First-principles data

Crystal  Symmetry  System  Theory  Remark  Substitutional energy [eV]
TaSnS4  -  Y substituting for Ta in a sheet, 1 in 6  PET-OMat-S (machine-learned potential)  -  -1.9
Al₂SbAs  P4̄m2  In_Al, substitution level 1/16  PET-OMAD-S (machine-learned potential)  -  0.3
Ta₂NbN₃  P6̄2c  Zr_Ta (6-fold site), substitution level 1/12  PBEsol  -  -1.2
YRu₂Si₂  I4/mmm  Hf_Y, substitution level 1/5  r2SCAN  -  1.1
Tl3Al3Se5Te  Cm  Ti substituting for Al (site 3 of 3), 1 in 9  PET-OMat-S+D3(BJ) (machine-learned potential)  -  0.5
TaHfSe₄  P6̄m2  I_Se (next to 3 Hf), substitution level 1/16  r2SCAN+rVV10  doubtful: it includes the strain energy of another functional's geometry  0.1
beta-MoSi2  P6222  Sn substituting for Mo, 1 in 9  PET-MAD-S 1.6 (machine-learned potential)  -  6.5
InAlPAs  Pm  Pb_In (site 2 of 3), substitution level 1/6  r2SCAN  -  1.7
C₂As₂Te  P3̄m1  Se_Te, substitution level 1/7  PBE+D3(BJ)  doubtful  -0.2
MgGeP₂  I4̄2d  Al_Ge, substitution level 1/8  r2SCAN  -  -0.1
Ga₃BP₃Sb  Pmm2  Si_P (site 3 of 3), substitution level 1/12  PBEsol+D3(BJ)  doubtful: it includes the strain energy of another functional's geometry  0.3
GeSi₃  Amm2  Al_Ge, doped at 1 in 8, biaxially strained by +0.75% in the (112̄0) plane  LDA  doubtful: it includes the strain energy of another functional's geometry  0.6
Sn₂CSi  P4̄m2  Ga_Sn, substitution level 1/16  r2SCAN  -  -0.2
Bi2Sb2S3Se3  Cm  Cl substituting for Se (site 1 of 3), 1 in 9  vdW-DF-cx  doubtful: it includes the strain energy of another functional's geometry  -0.2
Sc₃InN₄  Pmmm  Cd_In, substitution level 1/4  PET-OMat-S (machine-learned potential)  -  1.3
CdBr₂  -  Au_Cd in a sheet, substitution level 1/12  PBE  -  2.6